DFT results

amorphous oxide of In and Ga in the atomic ratio 1:2, O atom (neighbours Ga at 1.97 Å (which has 5 O), In at 2.15 Å (5 O), Ga at 2.15 Å (6 O), In at 2.28 Å (6 O)), defect-free, melt-quenched sample 1, broadened by 1 eV, energy scale aligned to the experimental peak of ZnO; LAK with a full core hole on r2SCAN geometries (remark: not checked against measurements; a learned potential made the glass); O K-edge XAS peak cross-section (1st of 4 peaks): 0.98 Mb; peak absorption cross section at the oxygen K edge (2nd peak out of 4): 1.03 Mb; O K-edge XAS peak height (absolute cross section, 3rd of 4 peaks): 0.59 Mb; maximum cross-section of the 4th of 4 peaks in the O K-edge absorption spectrum: 0.51 Mb
amorphous In-Zn oxide (In:Zn = 2:1), O atom (of a hydroxyl; neighbours Zn at 2.00 Å (which has 4 O), In at 2.18 Å (6 O), In at 2.26 Å (6 O); H at 1.011 Å; 1.01 Å from the defect) at interstitial H (charge +1; as a hydroxyl; nearest metals Zn at 2.3 Å, In at 2.6 Å, In at 2.7 Å, In at 2.8 Å and In at 2.8 Å), 1 eV broadening, energy scale calibrated to ZnO's measured peak; LAK with a full core hole on r2SCAN geometries (remark: not checked against measurements; a learned potential made the glass); O K-edge XAS peak cross-section (1st of 2 peaks): 0.86 Mb; peak absorption cross section at the oxygen K edge (2nd peak out of 2): 1.24 Mb
amorphous InGaZnO4 of low density (4.75 g/cm³), O atom (neighbours Ga at 1.82 Å (which has 4 O), Ga at 1.85 Å (4 O), In at 2.15 Å (5 O); 3.75 Å from the defect) at an O vacancy (charge +2; the missing O was bonded to 1 In, 1 Ga and 2 Zn; nearest metals Zn at 1.9 Å, Ga at 2.2 Å, In at 2.6 Å, Zn at 2.7 Å and Zn at 3.0 Å), 1 eV broadening, energy scale calibrated to ZnO's measured peak; r2SCAN with a full core hole (remark: not checked against measurements; a learned potential made the glass; includes a lasting rearrangement of the glass); O K-edge XAS peak cross-section (1st of 5 peaks): 0.90 Mb; peak absorption cross section at the oxygen K edge (2nd peak out of 5): 0.88 Mb; O K-edge XAS peak height (absolute cross section, 3rd of 5 peaks): 0.43 Mb; maximum cross-section of the 4th of 5 peaks in the O K-edge absorption spectrum: 0.47 Mb; maximum cross-section of the 5th of 5 peaks in the O K-edge absorption spectrum: 0.47 Mb